Computed values

monoclinic ScTaS6 (Pm, monoclinic), neutral S vacancy (site 6 of 6), calculated in a cell of 32 atoms | r²SCAN+D3(BJ) | average nearest-neighbor outward relaxation at the defect site 0.106 angstrom | maximum host-atom displacement 0.120 angstrom
rhombohedral B12AsP (R3m, rhombohedral), neutral B antisite on the P site, calculated in a cell of 56 atoms | r2SCAN | average nearest-neighbor outward relaxation at the defect site -0.093 angstrom | maximum host-atom displacement 0.197 angstrom
hexagonal NaPt3B (P6/mmm, hexagonal), neutral Na vacancy (14-fold site), calculated in a cell of 30 atoms | r2SCAN | average nearest-neighbor outward relaxation at the defect site -0.049 angstrom | maximum host-atom displacement 0.422 angstrom
trigonal InGa2Al3N6 (P3m1, trigonal), neutral Al vacancy (site 3 of 3), calculated in a cell of 36 atoms | PBE | average nearest-neighbor outward relaxation at the defect site 0.302 angstrom | maximum host-atom displacement 0.327 angstrom